Simulation summary

reaction MoH2(EtCp)2* → MoH2(EtCp)* + (EtCp)* on Mo(110)
functional: r2SCAN+rVV10//rev-vdW-DF2
remark: the same calculation in rev-vdW-DF2 missed its lab check; it probably has a faster way to split
forward activation barrier from the adsorbed reactant: 0.38 eV
TS energy vs. gas-phase reactant: -4.84 eV

pair of neutral Mg and Al atoms in vacuum, lowest-lying state found, measured from the free-atom dissociation limit
functional: scalar-relativistic LDA
remark: not checked against measurements
interaction energy at a separation of 1.4 Å: 11.91 eV
interaction energy at a separation of 1.5 Å: 8.932 eV
interaction energy at a separation of 1.6 Å: 6.631 eV
interaction energy at a separation of 1.8 Å: 3.496 eV
interaction energy at a separation of 2 Å: 1.475 eV
interaction energy at a separation of 2.2 Å: 0.245 eV

a 2-atom Ag cluster on monolayer WS2, lowest form found, unreacted with the surface
functional: HSE06+D3(BJ)//r2SCAN+rVV10
remark: the same calculation in r2SCAN+rVV10 missed its lab check
average adatom–adatom binding energy per atom of the cluster, isolated-adatom reference (positive = attractive): 0.57 eV
energy required to detach a single atom from the cluster onto the bare surface as an isolated adatom: 1.14 eV
per-atom atomisation energy of the adsorbed cluster into gas-phase atoms, leaving the clean slab: 1.28 eV

Th impurity at the Σ9 (114)[1-10] symmetric tilt grain boundary in face-centered cubic Ir, optimal segregation site, A = 1.25 nm² per solute atom
functional: r²SCAN
d_min(Th-Ir) at the Th solute: 2.78 Å
Q_Bader(Th solute): 1.87 e
Voronoi cell volume of the Th solute: 18.3 Å³

β-ZrF4(-111), reaction ZrBr3* + F* → Zr vacancy + ZrFBr3(g) at a top Zr atom (originally bonded to 6 F), 1.80 nm² cell
functional: ωB97M-V//r2SCAN+rVV10
remark: not checked against measurements; a state may be metastable
energy cost of releasing the etch product from the surface into the gas phase: 1.98 eV

Cu (111), bare, AlCl3 adsorbed on a full inhibitor layer of butanethiol (bound by BuSH → C4H9S* + ½ H2; 6.1 per nm²), lateral cell area: 1.48 nm²
functional: r2SCAN+rVV10
remark: not checked against measurements
E_ads of the molecule (negative = bound): -0.41 eV

bulk AlF3 (R-3c), etch reaction AlF3(s) + 2 HCl(g) → AlFCl2(g) + 2 HF(g)
functional: ωB97M-V//r2SCAN+rVV10
remark: only r2SCAN+rVV10 has a lab check's verdict
ΔE_overall per atom removed: 3.68 eV

the gas-phase reaction CH3C(O)NCH2 → CH2CO + CH2NH
functional: r2SCAN-D4//PBE0-D3(BJ)
remark: not checked against measurements
ΔH_rxn at 298 K: 119.5 kJ mol⁻¹

amorphous SiO2 surface with an OH density of 4.1 nm⁻², reaction O-SiHMe(OEt)* + H2O → O-SiHMe(OH)* + EtOH (co-reactant's ligand exchange; following O-H* + SiHMe(OEt)2 → O-SiHMe(OEt)* + EtOH; the grafted Si is bonded to one O of the surface), 1.45 nm² slab cell
functional: transition-state theory on RPBE//r2SCAN+rVV10
remark: r2SCAN+rVV10 missed its lab check on barriers; one patch of a glass that a learned potential made
log10 of the rate in s⁻¹ per unoccupied site for gas-phase reactant at 1 Torr crossing the barrier at 100 °C: -12.9
log10 of the rate in s⁻¹ per unoccupied site for gas-phase reactant at 1 Torr crossing the barrier at 200 °C: -9.9
log10 of the rate in s⁻¹ per unoccupied site for gas-phase reactant at 1 Torr crossing the barrier at 300 °C: -8.0
log10 of the rate in s⁻¹ per unoccupied site for gas-phase reactant at 1 Torr crossing the barrier at 400 °C: -6.6
log k (base 10, s⁻¹) referenced to the adsorbed state, T = 100 °C: -4.7

bare NiSi(010), in the setting Pnma, whose b is the shortest axis, O atom (bonded to 2 H, and to Si of the surface) of intact adsorbed H2O, coverage 0.89 per nm²
functional: r2SCAN ΔSCF on r2SCAN+rVV10 geometries
remark: not checked against measurements; the thin slab distorts; the surface is metastable, as it has a lower form
EB(O 1s) + Φ(adsorbate-free surface) − EB(O 1s of O bonded to 2 H in gas-phase H2O): -0.91 eV
oxygen 1s chemical shift (initial-state part, relative to oxygen bonded to 2 H in H2O vapour, after adding the work function of the surface without adsorbates): 3.42 eV
screening contribution ΔE_scr to the O 1s XPS shift from O with 2 H nearest neighbours in H2O vapour, after adding the surface's pre-adsorption work function: -4.33 eV

gas-phase dissociation (SiMe2OMe)2O⁻ (in loosely held pieces) → (CH3)2SiOSi(CH3)2OCH3 + OCH3⁻, parent molecule: 1,3-dimethoxytetramethyldisiloxane
functional: ωB97M-V//ωB97X-D3(BJ)
remark: not checked against measurements; the ion is at best metastable
energy change on dissociation at 0 K: 3.38 eV

BaRu3Sn6 (Cmcm, #63), geometry optimized at the r²SCAN level, axis convention c < a < b
functional: r2SCAN + Boltzmann transport with a constant relaxation time
remark: this method missed its lab check on Hall coefficients for a constant mean free path; so anisotropic that a polycrystal's value can lie far from the mean
ordinary RH at 295 K (H ∥ a, low-field limit, negative if electron-like): -15.7 ×10⁻¹⁰ m³/C
ordinary RH at 295 K (H ∥ b, low-field limit, negative if electron-like): 9.38 ×10⁻¹⁰ m³/C
295 K low-field ordinary Hall coefficient (B along c, electrons negative, holes positive): 28.6 ×10⁻¹⁰ m³/C
directional mean of the ordinary Hall coefficient for ωcτ ≪ 1 at 295 K (RH < 0 for electrons): 7.43 ×10⁻¹⁰ m³/C

β-Ga2O3 (C2/m), Co on Ga's site, charge -1, spin 3/2, on the Ga site with 6 O at a mean 2.00 Å, about Cs symmetry, nucleus: Ga with 6 O at 1.89 to 2.12 Å, 3.02 Å from the atom with the most spin, mean of 2 alike
functional: PBEsol on HSE06 geometries
remark: the isotropic part lacks core polarization
⁶⁹Ga isotropic hyperfine coupling: -17.6 MHz
b(⁶⁹Ga) (axial hf term, A∥ = a + 2b): 0.54 MHz

C substituting for N in a TiN(001)/monoclinic ZrO2(010)/TiN(001) stack carrying 5.5 extra O atoms per nm², topmost electrode plane facing the oxide at interface 1, 5 Ti ligands, Ns = 9.2×10¹³ cm⁻²
functional: HSE
remark: one site in one model; not checked against measurements
ΔEf at the electrode Fermi energy (reference states: graphite, N2 molecule): 2.17 eV

electron-impact fragmentation of RuBr2(CO)4 gas into the cation RuBr(CO)4⁺ and the atomic anion Br⁻
functional: B2GP-PLYP-D3(BJ)//ωB97X-D3(BJ)
remark: not checked against measurements
thermodynamic threshold (T = 0 K): 7.04 eV

Pca2₁ ZrO2 with Y on 9.38% and V on 9.38% of the cation sites, cell and ions relaxed to zero stress, single Zr26Y3V3O64 SQS cell, single-domain state, 1 along the long axis, 3 along P measured from the fluorite phase
functional: HSE
remark: not checked against measurements; the polar phase is strongly distorted
piezoelectric tensor component e31: -2.63 C/m²
piezoelectric tensor component e32: -2.17 C/m²
piezoelectric tensor component e15: -0.63 C/m²
piezoelectric tensor component e24: 0.82 C/m²

bare (0001)-oriented cobalt surface, ordered monolayer of the phosphonic acid C11H25O3P (R-PO(OH)2 → RPO3H* + ½ H2, R = undecyl), 3.81 molecules per square nanometre, with 1 in the computational cell
functional: r2SCAN+rVV10 on rev-vdW-DF2 geometries
remark: not checked against measurements
ΔE_rxn per molecule (vs uncoated surface + gas, negative if favourable): -2.72 eV
work function of the surface without the monolayer: 5.12 eV

Al(dmap)(CH3) adsorbed on Ni(111), dmap: 1-dimethylamino-2-propoxide
functional: rev-vdW-DF2
adsorbate net charge from Bader charge analysis: 0.63 e
work function change upon adsorption at one adsorbate per 0.85 nm²: -1.88 eV
top harmonic vibrational frequency of the adsorbed species: 3061 cm⁻¹

pair of neutral B and Tc atoms in vacuum, lowest electronic state found, positive when Tc carries the partial positive charge
functional: scalar-relativistic r2SCAN
dipole moment at a separation of 0.4 Å: 1.77 D
dipole moment at a separation of 0.45 Å: 2.07 D
dipole moment at a separation of 0.5 Å: 2.37 D
dipole moment at a separation of 0.6 Å: 2.85 D
dipole moment at a separation of 0.7 Å: 3.08 D
dipole moment at a separation of 0.8 Å: 3.13 D

β-Si3N4(0001) with 6.0 NH2 and 6.0 NH per nm², band of the symmetric N-H stretch of hydrogen-bonded NH2 bonded to N (one mode per cell) at the reacting site after the step N-MoF5* + N2H4 → N-MoF4(NHNH2)* + HF (earlier: MoF6 binds at N-H and loses F as HF; one surface proton had also moved), 1.5 nm² cell
functional: rev-vdW-DF2
remark: not checked against measurements; the product may have lower forms
infrared intensity per cell for polarization perpendicular to the surface: 8.5 km/mol

HfF4 adsorbed on an amorphous Si2N2O surface terminated with 1.7 NH2, 3.4 OH and 3.4 NH groups per nm², associative (non-dissociative) adsorption at 0.85 nm⁻²
functional: r2SCAN+rVV10
remark: not checked against measurements; one small patch, and a learned potential made the glass; the surface is metastable, as it has a lower form
energy of adsorption, negative when adsorption is favorable: -1.91 eV

elementary step CH3O* + * → CH3* + O* on Mo3Si(110) with Si termination
functional: rev-vdW-DF2
dTS(C-O), breaking bond: 2.06 Å
rigid-slab imaginary frequency at the first-order saddle point, given as a positive number: 438 cm⁻¹
total net Bader charge of the adsorbed species in the TS geometry: -1.11 e
ΔZPE‡ (forward): -0.12 eV

interstitial H near the interface of Si3N4 on the polar faces of Al0.25Ga0.75N, 5.0 Å into the amorphous Si3N4 from interface 1, the metal face, (0001), of Al0.25Ga0.75N against Si3N4, bonded to 1 N at charge +1, bonded to 1 Si at charge -1
functional: TASK
remark: one site in one model; its depth differs with its charge; the same calculation in HSE06 missed its lab check
effective correlation energy U_eff at charge state 0: -3.39 eV

gaseous Ni(MeCp)⁺, triplet, cation of: (methylcyclopentadienyl)nickel
functional: ωB97X-D3(BJ)
remark: a ground state's spin is unsure
zero-point vibrational energy: 3.073 eV